First-principles data

According to r²SCAN+rVV10, monoclinic CuBaSe2 (P21/c) has a weighted surface energy γ̄ (Wulff shape) of 0.47 J/m², a dominant facet family's share of the equilibrium crystal shape (ECS) area of 37 %, an ECS flatness of 1.07, a Wulff shape elongation of 1.2, an ECS sphericity of 0.896 and an E_form (5 nm NP) of -1.122 eV atom⁻¹. At the DFT-PBEsol level, tetragonal Mo2Sc5 (I4/mmm) shows a weighted surface energy γ̄ (Wulff shape) of 1.441 J/m², a dominant facet family's share of the equilibrium crystal shape (ECS) area of 31 %, an ECS flatness of 1.39, a Wulff shape elongation of 1, an ECS sphericity of 0.92 and an E_form (5 nm NP) of 0.274 eV atom⁻¹. According to r²SCAN+rVV10, monoclinic AgTe2 (C2/m) has a weighted surface energy γ̄ (Wulff shape) of 0.376 J/m², a dominant facet family's share of the equilibrium crystal shape (ECS) area of 23 %, an ECS flatness of 1.13, a Wulff shape elongation of 1.2, an ECS sphericity of 0.93 and an E_form (5 nm NP) of 0.088 eV atom⁻¹. At the DFT-r2SCAN level, rhombohedral OsTa8 (R-3) shows a weighted surface energy γ̄ (Wulff shape) of 2.801 J/m², an ECS flatness of 1, a Wulff shape elongation of 1.01, an ECS sphericity of 0.95 and an E_form (5 nm NP) of 0.226 eV atom⁻¹. According to DFT-PBEsol, orthorhombic Pd5Gd3 (Cmcm) has a weighted surface energy γ̄ (Wulff shape) of 1.317 J/m², a dominant facet family's share of the equilibrium crystal shape (ECS) area of 30 %, an ECS flatness of 1.03, a Wulff shape elongation of 1.03, an ECS sphericity of 0.97 and an E_form (5 nm NP) of -0.666 eV atom⁻¹. According to DFT-r2SCAN, hexagonal Ru3NiGd2 (P63/mmc) has a weighted surface energy γ̄ (Wulff shape) of 1.797 J/m², a dominant facet family's share of the equilibrium crystal shape (ECS) area of 26 %, an ECS flatness of 1.13, a Wulff shape elongation of 1, an ECS sphericity of 0.98 and an E_form (5 nm NP) of -0.023 eV atom⁻¹. At the DFT-r2SCAN level, hexagonal NiTaB (P-62m) shows a weighted surface energy γ̄ (Wulff shape) of 3.114 J/m², a dominant facet family's share of the equilibrium crystal shape (ECS) area of 50 %, an ECS flatness of 1, a Wulff shape elongation of 1.01, an ECS sphericity of 0.96 and an E_form (5 nm NP) of -0.334 eV atom⁻¹. At the r²SCAN+rVV10 level, tetragonal MgBa2Li3Sb4 (P-4m2) shows a weighted surface energy γ̄ (Wulff shape) of 0.46 J/m², a dominant facet family's share of the equilibrium crystal shape (ECS) area of 84 %, an ECS flatness of 1.525, a Wulff shape elongation of 1, an ECS sphericity of 0.85 and an E_form (5 nm NP) of -0.786 eV atom⁻¹. According to DFT-r2SCAN, tetragonal Tl3Mg3Sc2 (P4/mmm) has a weighted surface energy γ̄ (Wulff shape) of 0.65 J/m², an ECS flatness of 1.016, a Wulff shape elongation of 1, an ECS sphericity of 0.92 and an E_form (5 nm NP) of -0.036 eV atom⁻¹. According to DFT-PBEsol, orthorhombic Fe2VB4 (Immm) has a weighted surface energy γ̄ (Wulff shape) of 2.81 J/m², an ECS flatness of 1.03, a Wulff shape elongation of 1.01, an ECS sphericity of 0.90 and an E_form (5 nm NP) of -0.431 eV atom⁻¹. At the DFT-r2SCAN level, Y2ScIn (Cmcm) shows a weighted surface energy γ̄ (Wulff shape) of 1.08 J/m², an ECS flatness of 1.08, a Wulff shape elongation of 1.03, an ECS sphericity of 0.95 and an E_form (5 nm NP) of -0.118 eV atom⁻¹. According to DFT-r2SCAN, CaFe6Al6 (Immm) has a weighted surface energy γ̄ (Wulff shape) of 1.83 J/m², a dominant facet family's share of the equilibrium crystal shape (ECS) area of 18 %, an ECS flatness of 1, a Wulff shape elongation of 1.03, an ECS sphericity of 0.96 and an E_form (5 nm NP) of -0.035 eV atom⁻¹. At the r²SCAN+rVV10 level, tetragonal PdMoZr2 (P4/mmm) shows a weighted surface energy γ̄ (Wulff shape) of 2.29 J/m², a dominant facet family's share of the equilibrium crystal shape (ECS) area of 28 %, an ECS flatness of 1.17, a Wulff shape elongation of 1, an ECS sphericity of 0.96 and an E_form (5 nm NP) of -0.078 eV atom⁻¹. According to DFT-r2SCAN, Mo (molybdenum) has a weighted surface energy γ̄ (Wulff shape) of 3.12 J/m², a dominant facet family's share of the equilibrium crystal shape (ECS) area of 49.8 %, an ECS flatness of 1, a Wulff shape elongation of 1, an ECS sphericity of 0.97 and an E_form (5 nm NP) of 0.379 eV atom⁻¹. When Mo (Im-3m) is measured, the mean surface energy is 1.96 J/m² (solid at melting point). At the DFT (LDA) level, hexagonal AlHf3B8 (P6/mmm) shows a weighted surface energy γ̄ (Wulff shape) of 2.59 J/m², a dominant facet family's share of the equilibrium crystal shape (ECS) area of 46 %, an ECS flatness of 2.009, a Wulff shape elongation of 1, an ECS sphericity of 0.87 and an E_form (5 nm NP) of -0.589 eV atom⁻¹. According to DFT-r2SCAN, trigonal AlCo4Fe (P3m1) has a weighted surface energy γ̄ (Wulff shape) of 2.415 J/m², an ECS flatness of 1.01, a Wulff shape elongation of 1, an ECS sphericity of 0.95 and an E_form (5 nm NP) of -0.009 eV atom⁻¹. At the DFT-PBEsol level, tetragonal BiNbTi2 (P42/mmc) shows a weighted surface energy γ̄ (Wulff shape) of 1.52 J/m², an ECS flatness of 1, a Wulff shape elongation of 1, an ECS sphericity of 0.97 and an E_form (5 nm NP) of 0.109 eV atom⁻¹. According to DFT-r2SCAN, Sc2AsSe (R-3m) has a weighted surface energy γ̄ (Wulff shape) of 0.635 J/m², a dominant facet family's share of the equilibrium crystal shape (ECS) area of 100 %, an ECS flatness of 1, a Wulff shape elongation of 1.01, an ECS sphericity of 0.81 and an E_form (5 nm NP) of -1.640 eV atom⁻¹. At the r²SCAN+rVV10 level, tetragonal HgMgSe2 (I-42d) shows a weighted surface energy γ̄ (Wulff shape) of 0.46 J/m², a dominant facet family's share of the equilibrium crystal shape (ECS) area of 61 %, an ECS flatness of 1, a Wulff shape elongation of 1.07, an ECS sphericity of 0.924 and an E_form (5 nm NP) of -0.725 eV atom⁻¹. At the DFT-r2SCAN level, tetragonal Pb2ZrTiO6 (PZT 50/50) (I4mm) shows a weighted surface energy γ̄ (Wulff shape) of 0.895 J/m² and a Wulff shape elongation of 1. At the DFT-PBEsol level, Ba4InSbO8 (Cmmm) shows a weighted surface energy γ̄ (Wulff shape) of 0.74 J/m², a dominant facet family's share of the equilibrium crystal shape (ECS) area of 38 %, an ECS flatness of 1.345, a Wulff shape elongation of 1, an ECS sphericity of 0.89 and an E_form (5 nm NP) of -2.289 eV atom⁻¹. At the DFT-PBEsol level, Heusler VMn2Ge (Fm-3m) shows a weighted surface energy γ̄ (Wulff shape) of 2.51 J/m², an ECS flatness of 1, a Wulff shape elongation of 1, an ECS sphericity of 0.95 and an E_form (5 nm NP) of -0.078 eV atom⁻¹. According to r²SCAN+rVV10, tetragonal In2MnHg4Te8 (I-4m2) (face: (0 0 1)) has a weighted surface energy γ̄ (Wulff shape) of 0.32 J/m², a dominant facet family's share of the equilibrium crystal shape (ECS) area of 67 %, an ECS flatness of 1.01, a Wulff shape elongation of 1, an ECS sphericity of 0.90 and an E_form (5 nm NP) of -0.224 eV atom⁻¹. At the DFT-r2SCAN level, tetragonal HgMg4S5 (I4/m) shows a weighted surface energy γ̄ (Wulff shape) of 0.428 J/m², a dominant facet family's share of the equilibrium crystal shape (ECS) area of 66 %, an ECS flatness of 1, a Wulff shape elongation of 1.07, an ECS sphericity of 0.81 and an E_form (5 nm NP) of -1.246 eV atom⁻¹. At the r²SCAN+rVV10 level, orthorhombic InZnBa (Pnma) shows a weighted surface energy γ̄ (Wulff shape) of 0.65 J/m², a dominant facet family's share of the equilibrium crystal shape (ECS) area of 54 %, an ECS flatness of 1.08, a Wulff shape elongation of 1.23, an ECS sphericity of 0.90 and an E_form (5 nm NP) of -0.273 eV atom⁻¹. At the DFT-r2SCAN level, cubic AlFe14V (Pm-3m) shows a weighted surface energy γ̄ (Wulff shape) of 2.491 J/m², an ECS flatness of 1, a Wulff shape elongation of 1, an ECS sphericity of 0.97 and an E_form (5 nm NP) of 0.156 eV atom⁻¹. At the DFT-r2SCAN level, Nb3Mo5 (P4/mmm) shows a weighted surface energy γ̄ (Wulff shape) of 2.96 J/m², an ECS flatness of 1, a Wulff shape elongation of 1.02, an ECS sphericity of 0.96 and an E_form (5 nm NP) of 0.254 eV atom⁻¹. At the r²SCAN+rVV10 level, rock-salt scandium monoselenide (Fm-3m) shows a weighted surface energy γ̄ (Wulff shape) of 0.618 J/m², a dominant facet family's share of the equilibrium crystal shape (ECS) area of 100 %, an ECS flatness of 1, a Wulff shape elongation of 1, an ECS sphericity of 0.81 and an E_form (5 nm NP) of -1.718 eV atom⁻¹. At the DFT-r2SCAN level, FeSi-type ruthenium monosilicide shows a weighted surface energy γ̄ (Wulff shape) of 2.347 J/m², an ECS flatness of 1, a Wulff shape elongation of 1 and an E_form (5 nm NP) of -0.419 eV atom⁻¹. At the DFT-PBEsol level, L12 InNi3 shows a weighted surface energy γ̄ (Wulff shape) of 1.671 J/m², a dominant facet family's share of the equilibrium crystal shape (ECS) area of 66 %, an ECS flatness of 1, a Wulff shape elongation of 1, an ECS sphericity of 0.93 and an E_form (5 nm NP) of 0.102 eV atom⁻¹. At the DFT-r2SCAN level, hexagonal Cu3LaSi2 (P6/mmm) shows a weighted surface energy γ̄ (Wulff shape) of 1.052 J/m², an ECS flatness of 1, a Wulff shape elongation of 1.05, an ECS sphericity of 0.95 and an E_form (5 nm NP) of -0.152 eV atom⁻¹. At the DFT-PBEsol level, TlAuO2 (R-3m) shows a weighted surface energy γ̄ (Wulff shape) of 0.502 J/m², a dominant facet family's share of the equilibrium crystal shape (ECS) area of 77 %, an ECS flatness of 1, a Wulff shape elongation of 1.73, an ECS sphericity of 0.83 and an E_form (5 nm NP) of -0.351 eV atom⁻¹.